First-principles data

compound; method; remark; formation energy of the neutral defect relative to gas-phase H2 [eV]
H interstitial within a freestanding 2H-MoS2 monolayer; HSE06 hybrid DFT; "the same atoms are lower as another defect; not checked against measurements"; 1.85